Calculated properties

compound & space group & system & functional & remark & A_iso(⁶⁹Ga) [MHz] & axial hyperfine coupling constant b of ⁶⁹Ga (with A∥ = a + 2b) [MHz] \\
\hline
wurtzite gallium nitride & - & Ca–Fe defect pair (Ca(Ga)–Fe(Ga)), charge +1, spin 5/2, about Cs symmetry, nucleus: Ga with 4 N at 1.92 to 1.97 Å, 6.24 Å from the atom with the most spin, mean of 2 alike & DD-PBE0 on HSE06 geometries & the ground state is unsure; the isotropic part lacks core polarization & -18.1 & 0.43 \\
3C-gallium phosphide & - & O–vacancy defect pair (O(P)–V(Ga)), charge -1, spin 1/2, about C1 symmetry, nucleus: Ga with 4 P at 2.34 to 2.38 Å, 2.34 Å from the atom with the most spin & PBEsol on HSE06 geometries & the isotropic part lacks core polarization & -20.6 & 1.40 \\
β-gallium(III) oxide & - & Se dopant on an O site, charge +3, spin 1/2, on the O site with 3 Ga at a mean 1.91 Å, about C1 symmetry, nucleus: Ga with 5 O at 1.89 to 2.03 Å and 1 Se at 2.63 Å, 2.63 Å from the atom with the most spin & DD-PBE0 on HSE06 geometries & this charge is never the stable one; the isotropic part lacks core polarization & -31.1 & 6.88 \\
zinc-blende GaAs & F-43m & O on As's site next to Sn on Ga's site, charge +1, spin 1/2, about C3v symmetry, nucleus: Ga with 4 As at 2.44 to 2.47 Å, 4.15 Å from the atom with the most spin, mean of 3 alike & hybrid DFT (HSE06) & this charge is never the stable one; the isotropic part lacks core polarization & 25.1 & 6.59 \\